Relaxed structures from a DFT study of F on O's site next to Hf on Y's site in Y2O3 (Ia-3)

They can include metastable forms and reference structures, such as a clean host or a free molecule. Learned potentials proposed many of the starting structures, and made any amorphous part.

A periodic cell (FHfO95Y63, charge -1, net moment 1 μB), relaxed in DD-r2SCAN (26.7% exact exchange):
160
Lattice="0 -10.5661 -10.5661 10.5661 0 10.5661 -10.5661 -10.5661 0" pbc="T T T"
O -1.603 -11.83 -9.4
O -4.123 -14.244 -9.286
O -6.545 -17.006 -8.948
Y -7.924 -18.49 -7.917
Y -4.946 -15.841 -7.914
Y -2.643 -13.209 -7.915
Y -0.345 -10.568 -7.918
O -6.565 -14.653 -6.868
O -4.026 -11.724 -6.868
O 1.262 -9.414 -6.883
O -6.44 -19.531 -6.549
O -4.126 -17.452 -6.547
O -1.166 -12.159 -6.546
O -8.961 -17.14 -6.427
O -3.689 -14.579 -6.43
O -1.611 -9.302 -6.427
Y -5.285 -13.21 -5.607
Y -0.001 -7.926 -5.624
Y -2.651 -16.211 -5.284
Y -7.93 -15.511 -5.283
Y -2.644 -10.917 -5.276
Y 2.641 -10.214 -5.281
Y -5.284 -18.498 -4.936
Y 0.01 -13.189 -4.928
O -3.707 -19.879 -4.116
O -6.885 -17.121 -4.128
O -1.588 -14.6 -4.148
O 1.609 -11.801 -4.124
O -3.724 -9.317 -4.118
O -1.252 -17.514 -4.026
O -6.424 -14.26 -4.004
O -4.104 -12.188 -3.993
O 1.155 -8.952 -4.015
O -1.15 -6.883 -4.016
O -4.035 -17.016 -3.674
O -9.281 -14.651 -3.681
O -1.266 -11.717 -3.674
O 4.011 -9.416 -3.674
O 1.259 -14.584 -3.636
Y -0.292 -15.915 -2.722
Y -0.334 -5.253 -2.664
Y -2.656 -18.51 -2.639
Y -5.62 -15.858 -2.641
Y -7.893 -13.216 -2.627
Y -2.601 -13.247 -2.639
Y 2.651 -13.182 -2.629
Y -4.845 -10.615 -2.57
Y 0.35 -10.556 -2.636
Y 5.627 -10.578 -2.636
Y -2.631 -7.917 -2.635
Y 2.64 -7.92 -2.643
O -1.255 -19.99 -1.599
O -4.006 -14.697 -1.608
O -6.514 -11.7 -1.601
O 4.029 -11.708 -1.569
O -1.26 -9.405 -1.598
O 1.275 -6.423 -1.62
O 1.252 -16.963 -1.498
O -1.14 -14.275 -1.285
O -9.391 -12.154 -1.272
O 1.156 -12.152 -1.281
O 6.434 -8.984 -1.252
O 4.132 -6.889 -1.27
O -1.143 -3.672 -1.268
O -1.598 -17.141 -1.169
O 1.611 -9.284 -1.155
O -4.093 -8.969 -1.245
O -1.598 -6.54 -1.164
O -6.862 -14.577 -1.146
O 3.693 -14.562 -1.137
O -3.642 -11.843 -1.139
O 6.894 -11.838 -1.149
Y -0.002 -18.488 -0.326
Y -5.27 -13.217 -0.334
Y 5.28 -13.195 -0.311
Y 0.004 -7.92 -0.333
Y 2.65 -16.163 0.036
Y -2.624 -15.526 -0.019
Y -7.915 -10.88 -0.017
Y 2.642 -10.894 0.011
Y 7.925 -10.228 0.003
Y 2.644 -5.621 -0.012
Y -2.637 -4.935 0.003
Y -2.591 -10.213 0.056
Y -0.007 -13.211 0.324
Y -5.282 -7.912 0.334
Y 5.291 -7.926 0.342
Y 0.004 -2.625 0.339
O -6.885 -9.287 1.148
O 1.605 -3.996 1.141
O 1.581 -14.565 1.187
O -1.601 -11.852 1.181
O 3.705 -9.288 1.175
O 1.173 -6.86 1.237
O 6.898 -6.564 1.157
O -3.677 -6.544 1.163
O 1.159 -17.465 1.292
O -4.152 -14.278 1.251
O -6.443 -12.159 1.256
O 4.115 -12.149 1.328
O -1.136 -8.955 1.282
O 9.408 -8.968 1.277
O 1.248 -11.709 1.511
O -1.285 -14.712 1.59
O -4.012 -9.402 1.615
O 6.548 -9.417 1.623
O 4.036 -6.424 1.572
O -1.267 -4.107 1.595
O 1.271 -1.133 1.588
Y 0.327 -15.861 2.639
Y -2.678 -13.218 2.627
Y -5.631 -10.562 2.641
Y 2.668 -7.882 2.638
Y 7.925 -7.928 2.643
Y 0.355 -5.265 2.624
Y 5.612 -5.28 2.642
Y 2.643 -2.643 2.648
Y 2.526 -13.129 2.718
Y 4.93 -10.55 2.676
Y -2.598 -7.946 2.663
Y -0.275 -10.662 2.784
O 1.273 -9.272 3.619
O -4.06 -11.73 3.68
O -1.245 -6.421 3.689
O 9.285 -6.45 3.687
O 3.997 -4.131 3.681
O 1.129 -14.34 4.027
O -1.309 -12.258 4.032
O 6.412 -6.916 4.01
O 1.65 -6.489 4.019
O 1.142 -3.66 4.021
O 4.004 -9.046 4.119
O 6.852 -4.037 4.125
O 3.664 -1.265 4.125
O 3.677 -11.774 4.227
O -1.58 -9.306 4.164
Y 5.259 -2.656 4.942
Hf 2.277 -10.483 5.003
Y 0.086 -7.823 4.979
Y -2.649 -10.918 5.28
Y 7.934 -5.608 5.289
Y 2.57 -4.969 5.344
Y 0.071 -13.107 5.541
Y 5.287 -7.918 5.595
O 1.295 -9.155 6.393
O 3.768 -6.55 6.41
O 8.965 -4.011 6.43
O 1.763 -11.793 6.486
O 4.116 -3.685 6.566
O 6.437 -1.615 6.557
O -1.23 -11.715 6.882
O 6.57 -6.445 6.882
F 4.133 -9.245 7.171
Y 2.499 -7.759 7.835
Y 0.38 -10.563 7.914
Y 4.957 -5.275 7.932
Y 7.948 -2.641 7.908
O 6.559 -4.118 8.975
O 1.597 -9.258 9.348
O 4.098 -6.86 9.285

A periodic cell (FHfO95Y63, charge +2), relaxed in r2SCAN:
160
Lattice="0 -10.6089 -10.6089 10.6089 0 10.6089 -10.6089 -10.6089 0" pbc="T T T"
O -1.597 -11.881 -9.449
O -4.146 -14.318 -9.339
O -6.579 -17.095 -9.001
Y -7.964 -18.556 -7.966
Y -4.966 -15.907 -7.956
Y -2.657 -13.264 -7.957
Y -0.342 -10.613 -7.954
O -6.584 -14.757 -6.915
O -4.029 -11.772 -6.912
O 1.305 -9.451 -6.908
O -6.348 -19.841 -6.655
O -4.168 -17.539 -6.587
O -1.156 -12.222 -6.584
O -8.974 -17.202 -6.472
O -3.7 -14.647 -6.467
O -1.594 -9.338 -6.464
Y -0.01 -7.946 -5.657
Y -5.307 -13.26 -5.648
Y -2.659 -16.255 -5.297
Y -7.956 -15.562 -5.3
Y -2.653 -10.955 -5.306
Y 2.598 -10.209 -5.243
Y -5.279 -18.573 -4.955
Y -0.003 -13.264 -4.971
O -6.906 -17.203 -4.164
O -1.605 -14.641 -4.154
O 1.649 -11.88 -4.19
O -3.696 -19.942 -4.135
O -3.696 -9.337 -4.137
O -1.165 -17.519 -4.029
O -6.467 -14.305 -4.021
O -4.146 -12.216 -4.026
O 1.167 -9.001 -4.035
O -1.155 -6.915 -4.033
O -4.04 -17.085 -3.701
O 1.281 -14.752 -3.714
O -9.337 -14.744 -3.691
O -1.257 -11.777 -3.704
O 4.027 -9.444 -3.719
Y -5.649 -15.91 -2.653
Y -0.339 -15.913 -2.654
Y -2.646 -13.265 -2.661
Y -4.961 -10.61 -2.653
Y -2.65 -7.955 -2.656
Y -0.343 -5.301 -2.654
Y -2.646 -18.564 -2.641
Y -7.959 -13.259 -2.646
Y 2.657 -13.266 -2.647
Y 0.342 -10.615 -2.644
Y 5.65 -10.608 -2.641
Y 2.658 -7.944 -2.638
O -1.266 -20.054 -1.6
O 1.277 -17.069 -1.602
O -4.038 -14.743 -1.602
O -6.573 -11.766 -1.552
O 4.029 -11.766 -1.616
O -1.272 -9.465 -1.611
O 1.275 -6.467 -1.611
O -1.161 -14.309 -1.276
O -9.442 -12.202 -1.259
O 1.158 -12.222 -1.29
O 6.461 -9.001 -1.272
O 4.146 -6.91 -1.274
O -1.162 -3.692 -1.277
O -1.606 -17.185 -1.155
O 3.698 -14.64 -1.168
O -3.689 -11.889 -1.161
O 6.913 -11.88 -1.167
O 1.605 -9.334 -1.165
O -4.134 -9.009 -1.249
O -1.606 -6.582 -1.162
O -6.907 -14.626 -1.13
Y -0.002 -18.564 -0.34
Y -5.279 -13.26 -0.342
Y 5.306 -13.26 -0.344
Y -0.004 -7.957 -0.344
Y 2.65 -16.251 -0.004
Y -2.651 -15.574 -0.005
Y 2.653 -10.952 0.002
Y -7.962 -10.938 -0.002
Y -2.636 -10.277 -0.029
Y 7.958 -10.262 0.004
Y 2.657 -5.666 -0.009
Y -2.653 -4.965 -0.006
Y 0.002 -13.263 0.338
Y 5.306 -7.962 0.35
Y -5.304 -7.926 0.319
Y -0.021 -2.648 0.332
O 1.613 -4.033 1.146
O 1.599 -14.646 1.156
O -1.619 -11.882 1.154
O -6.829 -9.381 1.225
O 3.692 -9.332 1.16
O -3.697 -6.612 1.152
O 6.911 -6.576 1.165
O 1.184 -17.546 1.287
O -4.16 -14.306 1.279
O 4.141 -12.218 1.272
O -1.201 -9.004 1.272
O 9.457 -9.001 1.281
O 1.149 -6.913 1.275
O -6.352 -12.086 1.425
O -1.289 -14.741 1.619
O 1.263 -11.768 1.604
O 6.58 -9.448 1.611
O 4.024 -6.456 1.619
O -1.272 -4.149 1.601
O 1.308 -1.173 1.62
O -4.104 -9.539 1.669
Y -2.658 -13.257 2.614
Hf -5.583 -10.532 2.561
Y 0.327 -5.323 2.648
Y 5.649 -5.319 2.645
Y 2.613 -2.736 2.576
Y 0.346 -15.908 2.653
Y 2.65 -13.257 2.652
Y -0.353 -10.608 2.652
Y 4.959 -10.611 2.654
Y 2.648 -7.965 2.657
Y 7.957 -7.961 2.653
Y -2.64 -7.939 2.672
O -4.211 -11.685 3.63
O 1.262 -9.452 3.702
O -1.29 -6.471 3.692
O 9.343 -6.464 3.697
O 4.041 -4.089 3.69
O 1.147 -14.306 4.03
O -1.225 -12.209 4.024
O 4.141 -8.999 4.033
O 6.468 -6.899 4.034
O 1.182 -3.68 4
O 3.692 -11.885 4.146
O -1.623 -9.332 4.145
O 1.596 -6.572 4.147
F 3.651 -1.288 4.149
O 6.923 -4.002 4.156
Y 0 -7.961 4.972
Y 5.364 -2.714 4.977
Y -2.666 -10.936 5.308
Y 2.653 -10.268 5.307
Y 7.968 -5.653 5.31
Y 2.652 -4.962 5.302
Y -0.009 -13.255 5.644
Y 5.306 -7.96 5.648
O 1.603 -11.883 6.472
O 3.699 -6.573 6.462
O 9 -4.025 6.463
O 1.158 -8.997 6.59
O 4.158 -3.687 6.56
O 6.465 -1.606 6.551
O -1.285 -11.745 6.9
O 4.03 -9.453 6.922
O 6.584 -6.464 6.915
Y 2.651 -7.951 7.949
Y 0.343 -10.606 7.958
Y 4.967 -5.304 7.954
Y 7.962 -2.649 7.958
O 6.581 -4.142 8.994
O 4.152 -6.913 9.337
O 1.635 -9.328 9.48

A periodic cell (FHfO95Y63), relaxed in r2SCAN:
160
Lattice="0 -10.6089 -10.6089 10.6089 0 10.6089 -10.6089 -10.6089 0" pbc="T T T"
O -1.611 -11.885 -9.45
O -4.148 -14.306 -9.33
O -6.589 -17.077 -8.996
Y -4.97 -15.92 -7.966
Y -2.66 -13.261 -7.953
Y -0.339 -10.616 -7.96
Y -7.961 -18.56 -7.942
O -6.584 -14.714 -6.915
O -4.064 -11.765 -6.897
O 1.262 -9.451 -6.9
O -6.469 -19.605 -6.552
O -4.144 -17.52 -6.58
O -1.173 -12.216 -6.573
O -9.019 -17.178 -6.45
O -3.706 -14.631 -6.446
O -1.627 -9.337 -6.449
Y -5.311 -13.236 -5.617
Y -0.005 -7.959 -5.647
Y -2.651 -16.256 -5.308
Y -7.957 -15.568 -5.311
Y -2.673 -10.954 -5.281
Y 2.651 -10.261 -5.302
Y -5.303 -18.567 -4.959
Y 0 -13.261 -4.959
O -3.695 -19.946 -4.147
O -6.912 -17.189 -4.149
O -1.597 -14.652 -4.139
O 1.61 -11.885 -4.147
O -3.77 -9.341 -4.121
O -1.131 -17.551 -4.023
O -6.456 -14.328 -4.042
O -4.126 -12.237 -4.007
O 1.16 -8.997 -4.027
O -1.147 -6.894 -4.04
O -4.02 -17.074 -3.701
O 1.281 -14.756 -3.693
O -9.337 -14.729 -3.718
O -1.271 -11.766 -3.691
O 4.031 -9.452 -3.689
Y -5.646 -15.925 -2.654
Y -7.922 -13.26 -2.677
Y 2.656 -13.254 -2.651
Y 0.356 -10.609 -2.653
Y 5.649 -10.609 -2.652
Y -2.635 -7.956 -2.658
Y 2.655 -7.957 -2.655
Y -0.337 -5.293 -2.657
Y -2.66 -18.569 -2.649
Y -0.33 -15.922 -2.649
Y -2.649 -13.263 -2.646
Y -4.99 -10.609 -2.578
O -1.304 -20.072 -1.627
O 1.294 -17.098 -1.61
O -4.023 -14.768 -1.606
O -6.536 -11.924 -1.623
O 4.034 -11.755 -1.596
O -1.232 -9.443 -1.614
O 1.279 -6.458 -1.613
F -6.528 -9.379 -1.368
O -1.146 -14.315 -1.269
O -9.432 -12.206 -1.332
O 1.164 -12.214 -1.269
O -3.999 -8.968 -1.254
O 6.455 -9.001 -1.268
O 4.147 -6.924 -1.27
O -1.153 -3.687 -1.28
O -1.614 -17.187 -1.167
O -6.922 -14.675 -1.178
O 6.914 -11.881 -1.16
O 1.628 -9.329 -1.153
O -1.593 -6.567 -1.168
O 3.69 -14.594 -1.149
O -3.693 -11.88 -1.147
Y 0.005 -7.953 -0.351
Y -0.026 -18.56 -0.327
Y -5.306 -13.294 -0.344
Y 5.306 -13.253 -0.333
Y -7.885 -10.899 -0.073
Y 2.657 -16.231 0.009
Y -2.648 -15.576 0.002
Y 2.653 -10.948 0.003
Y -2.628 -10.252 -0.003
Y 7.948 -10.268 0.001
Y 2.649 -5.653 -0.004
Y -2.655 -4.966 0.002
Y -0.003 -13.258 0.345
Y -5.354 -8.017 0.281
Y 5.299 -7.961 0.349
Y 0.016 -2.632 0.326
O -3.71 -6.588 1.149
O 1.605 -14.619 1.174
O -1.598 -11.885 1.175
O 3.687 -9.332 1.189
O 6.909 -6.589 1.157
O 1.606 -4.027 1.152
O 1.148 -17.508 1.279
O -4.141 -14.325 1.283
O -6.454 -12.21 1.263
O 4.15 -12.206 1.311
O -6.951 -9.343 1.259
O -1.142 -9.001 1.284
O 9.431 -9.007 1.282
O 1.156 -6.917 1.283
O -1.277 -14.753 1.609
O 1.273 -11.751 1.61
O -4.037 -9.459 1.602
O 6.557 -9.459 1.624
O 4.021 -6.476 1.623
O -1.274 -4.136 1.608
O 1.285 -1.14 1.572
Y -2.662 -13.264 2.649
Y -2.668 -7.954 2.636
Y 2.65 -2.633 2.633
Y 0.334 -15.915 2.655
Y 2.627 -13.254 2.657
Y -5.659 -10.602 2.661
Y -0.351 -10.621 2.658
Y 4.941 -10.598 2.671
Y 7.953 -7.968 2.654
Y 2.639 -7.948 2.655
Y 0.34 -5.293 2.651
Y 5.643 -5.305 2.65
O -4.03 -11.773 3.703
O -1.268 -6.472 3.703
O 9.318 -6.467 3.689
O 4.023 -4.15 3.693
O 1.32 -9.505 3.769
O 1.151 -14.302 4.026
O -1.169 -12.224 4.026
O 6.433 -6.939 4.019
O 1.163 -3.697 4.032
O 4.03 -9.053 4.106
O 1.604 -6.586 4.147
O 6.904 -4.04 4.144
O 3.69 -1.276 4.145
O 3.593 -11.804 4.209
O -1.586 -9.336 4.15
Y 0.01 -7.958 4.97
Y 5.298 -2.654 4.955
Y -2.656 -10.955 5.303
Hf 2.596 -10.313 5.258
Y 7.956 -5.647 5.305
Y 2.653 -4.972 5.313
Y -0.006 -13.259 5.631
Y 5.296 -7.953 5.621
O 1.665 -11.806 6.343
O 1.313 -9.072 6.511
O 3.7 -6.631 6.49
O 8.999 -4.023 6.451
O 4.137 -3.699 6.571
O 6.465 -1.611 6.579
O -1.256 -11.77 6.9
O 6.579 -6.465 6.896
Y 0.345 -10.594 7.948
Y 4.972 -5.285 7.955
Y 7.962 -2.648 7.959
Y 2.708 -8.001 8.065
O 6.584 -4.13 9.003
O 4.162 -6.777 9.357
O 1.473 -9.339 9.458

A periodic cell (FHfO95Y63, charge -1, net moment 1 μB), relaxed in r2SCAN:
160
Lattice="0 -10.6089 -10.6089 10.6089 0 10.6089 -10.6089 -10.6089 0" pbc="T T T"
O -1.61 -11.88 -9.441
O -4.142 -14.302 -9.321
O -6.574 -17.072 -8.983
Y -0.345 -10.611 -7.951
Y -7.957 -18.565 -7.95
Y -4.967 -15.905 -7.945
Y -2.653 -13.263 -7.948
O -6.592 -14.715 -6.894
O -4.041 -11.769 -6.897
O 1.27 -9.455 -6.912
O -6.463 -19.61 -6.578
O -4.144 -17.523 -6.575
O -1.168 -12.209 -6.574
O -8.997 -17.211 -6.451
O -3.702 -14.636 -6.453
O -1.617 -9.338 -6.451
Y -5.306 -13.263 -5.629
Y -0.002 -7.958 -5.646
Y -2.661 -16.276 -5.306
Y -7.961 -15.575 -5.305
Y -2.655 -10.961 -5.297
Y 2.652 -10.257 -5.303
Y -5.305 -18.573 -4.957
Y 0.01 -13.243 -4.949
O -1.594 -14.657 -4.166
O -3.721 -19.957 -4.135
O -6.913 -17.192 -4.147
O 1.616 -11.852 -4.143
O -3.737 -9.354 -4.137
O -1.251 -17.585 -4.04
O -6.448 -14.316 -4.019
O -4.121 -12.239 -4.007
O 1.158 -8.989 -4.029
O -1.153 -6.911 -4.03
O -4.048 -17.082 -3.689
O -9.317 -14.712 -3.696
O 1.266 -14.648 -3.652
O -1.272 -11.763 -3.689
O 4.026 -9.456 -3.689
Y -0.295 -15.979 -2.731
Y -5.642 -15.922 -2.652
Y 2.651 -7.952 -2.653
Y -0.335 -5.275 -2.674
Y -2.666 -18.585 -2.65
Y -7.925 -13.268 -2.639
Y -2.612 -13.301 -2.649
Y 2.662 -13.236 -2.639
Y -4.865 -10.66 -2.581
Y 0.351 -10.599 -2.647
Y 5.649 -10.621 -2.647
Y -2.642 -7.949 -2.646
O -1.262 -20.074 -1.607
O -4.021 -14.759 -1.614
O 4.043 -11.754 -1.576
O -6.543 -11.745 -1.608
O -1.266 -9.445 -1.604
O 1.282 -6.447 -1.627
O 1.259 -17.029 -1.505
O -1.142 -14.333 -1.291
O -9.432 -12.203 -1.283
O 1.159 -12.202 -1.288
O -4.111 -9.005 -1.251
O 6.458 -9.02 -1.26
O 4.151 -6.916 -1.278
O -1.146 -3.687 -1.276
O -1.605 -17.212 -1.172
O 6.922 -11.888 -1.152
O 1.618 -9.319 -1.158
O -1.605 -6.569 -1.167
O -6.891 -14.633 -1.15
O 3.707 -14.618 -1.139
O -3.656 -11.893 -1.142
Y -0.003 -18.563 -0.326
Y -5.292 -13.27 -0.335
Y 5.301 -13.248 -0.311
Y 0.003 -7.952 -0.333
Y 2.661 -16.226 0.037
Y -2.635 -15.59 -0.019
Y -7.948 -10.922 -0.018
Y 2.653 -10.937 0.011
Y 7.957 -10.27 0.002
Y 2.654 -5.642 -0.012
Y -2.648 -4.957 0.003
Y -2.602 -10.255 0.056
Y -0.008 -13.265 0.325
Y 5.312 -7.958 0.343
Y -5.303 -7.943 0.334
Y 0.004 -2.636 0.338
O -6.913 -9.322 1.15
O 1.611 -4.011 1.144
O 1.584 -14.623 1.189
O -1.608 -11.901 1.185
O 3.72 -9.322 1.178
O 1.176 -6.888 1.245
O -3.692 -6.573 1.166
O 6.925 -6.592 1.16
O 1.161 -17.536 1.299
O -4.172 -14.336 1.258
O -6.468 -12.208 1.263
O 4.135 -12.197 1.335
O -1.138 -8.991 1.289
O 9.447 -9.004 1.284
O 1.255 -11.754 1.519
O -1.294 -14.773 1.597
O 6.577 -9.458 1.629
O -4.026 -9.442 1.622
O 4.049 -6.447 1.578
O -1.274 -4.126 1.601
O 1.278 -1.135 1.592
Y 0.327 -15.926 2.65
Y -2.69 -13.272 2.637
Y 2.679 -7.913 2.649
Y 0.355 -5.287 2.635
Y 2.537 -13.183 2.728
Y -5.653 -10.605 2.651
Y 4.952 -10.592 2.686
Y -2.609 -7.979 2.673
Y 7.957 -7.96 2.654
Y 5.634 -5.302 2.654
Y 2.654 -2.653 2.658
Y -0.278 -10.708 2.793
O 1.279 -9.317 3.634
O -4.074 -11.775 3.695
O 9.32 -6.474 3.702
O -1.251 -6.447 3.704
O 4.012 -4.15 3.695
O 1.131 -14.397 4.042
O -1.309 -12.308 4.048
O 6.435 -6.945 4.025
O 1.655 -6.519 4.041
O 1.146 -3.675 4.035
O 4.019 -9.084 4.136
O 6.88 -4.052 4.144
O 3.68 -1.272 4.144
O 3.689 -11.823 4.246
O -1.586 -9.344 4.182
Hf 2.293 -10.522 5.022
Y 0.086 -7.857 4.998
Y 5.281 -2.667 4.963
Y -2.66 -10.962 5.302
Y 7.966 -5.631 5.312
Y 2.583 -4.987 5.366
Y 0.071 -13.164 5.565
Y 5.307 -7.952 5.617
O 1.305 -9.19 6.419
O 3.781 -6.577 6.434
O 1.766 -11.842 6.5
O 9 -4.026 6.453
O 4.135 -3.699 6.594
O 6.462 -1.622 6.585
O -1.236 -11.761 6.91
O 6.598 -6.469 6.911
F 4.15 -9.283 7.205
Y 0.381 -10.603 7.944
Y 2.511 -7.791 7.87
Y 7.98 -2.652 7.94
Y 4.978 -5.296 7.965
O 6.588 -4.137 9.012
O 4.118 -6.886 9.322
O 1.601 -9.294 9.389
